First-principles data

Compound	Symmetry	Case	Method	Remark	Energy of substitution [eV]
Au$_{2}$In$_{3}$Sn	R3m	point defect Cd$_{Sn}$, 1 in 4	PET-MAD-S 1.6 (machine-learned potential)	-	-0.29
HfZrSe2Te2	P-3m1	Ti substituting for Hf, 1 in 4	r2SCAN+D3(BJ)	-	0.47
TiNb$_{2}$N$_{3}$	P2$_{1}$/m	point defect Hf$_{Ti}$, 1 in 4	DFT-PBEsol	-	0.12
Pt$_{2}$S$_{2}$SeTe	P3m1	point defect Cl$_{S}$ (site 2 of 2), 1 in 8	SevenNet-0 (machine-learned potential)	doubtful: it includes the strain energy of another functional's geometry	-0.37
WSiO$_{4}$	I$\bar{4}$m2	point defect Al$_{W}$, 1 in 4	DFT (r2SCAN)	doubtful: it includes the strain energy of another functional's geometry	-5.01
ZrHfSi$_{2}$	P2$_{1}$/m	point defect Ge$_{Si}$ (next to 3 Hf, 2 Si and 4 Zr), 1 in 16	DFT (r2SCAN)	doubtful: it includes the strain energy of another functional's geometry	0.31
Si$_{4}$CGe$_{3}$	Pm	point defect S$_{C}$ (site 2 of 2), 1 in 4	MACE-MPA-0 (machine-learned potential)	-	-1.59
NbSSe	P$\bar{6}$m2	point defect I$_{Se}$, 1 in 8	rev-vdW-DF2	doubtful: it includes the strain energy of another functional's geometry	-0.23
2H-SnS$_{2}$	-	point defect Al$_{Sn}$, under -1.2% of biaxial strain in the (0001) plane, 1 in 9	PBE+D3(BJ)	-	-0.48
Ti$_{3}$WC$_{2}$	Ima2	point defect N$_{C}$ (next to 4 Ti and 2 W), 1 in 8	DFT (r2SCAN)	-	-1.33
Zr$_{3}$PtS$_{4}$Te$_{4}$	Pm	point defect Br$_{S}$ (site 1 of 4), 1 in 8	DFT (LDA)	doubtful: it includes the strain energy of another functional's geometry	-0.15
Cd$_{6}$SSe$_{5}$	R3	point defect Sb$_{Cd}$ (site 1 of 4), 1 in 12	AM05	doubtful: it includes the strain energy of another functional's geometry	2.19
alpha-AlF3	R-3c	Ga substituting for Al, 1 in 8	MACE-MPA-0 (machine-learned potential)	-	3.75
GaInN$_{2}$	R$\bar{3}$m	point defect Si$_{In}$, 1 in 7	MACE-MPA-0 (machine-learned potential)	-	-1.36
CuAu-ordered CuGaSe$_{2}$	-	point defect Si$_{Ga}$, 1 in 8	DFT (r2SCAN)	-	2.00
CSi$_{3}$	Pm	point defect In$_{Si}$ (site 9 of 9), 1 in 18	DFT (r2SCAN)	doubtful: it includes the strain energy of another functional's geometry	0.24
In$_{2}$Ga$_{3}$As$_{3}$Sb$_{2}$	P1	point defect Ge$_{Sb}$ (next to 1 Ga and 3 In), 1 in 6	SevenNet-l3i5 (machine-learned potential)	-	0.12
HfZr$_{2}$S$_{2}$Se$_{4}$	P3m1	point defect Bi$_{Se}$ (site 3 of 4), 1 in 16	PBE+D3(BJ)	-	2.47
Sc$_{4}$S$_{3}$Se$_{3}$	-	point defect Sn$_{Sc}$ (next to 4 S and 2 Se) in a sheet, 1 in 8	DFT-PBE	-	3.83
ZnV$_{2}$O$_{6}$	C2	point defect Mo$_{V}$, 1 in 8	DFT (r2SCAN)	doubtful: it includes the strain energy of another functional's geometry	2.00
orthorhombic LaScO$_{3}$	Pnma	point defect Bi$_{La}$, 1 in 8	r2SCAN+rVV10+SOC	doubtful: it includes the strain energy of another functional's geometry	6.99
CuPt-ordered InGaSb$_{2}$	-	point defect Cd$_{In}$, 1 in 7	PET-OMat-S (machine-learned potential)	-	0.35
In3Al2N5	R3m	Pb substituting for In (site 2 of 3), 1 in 12	DFT-PBE	-	2.14
Ge5Si7	P3m1	Al substituting for Si (site 4 of 7), 1 in 21	PW91	doubtful: it includes the strain energy of another functional's geometry	0.37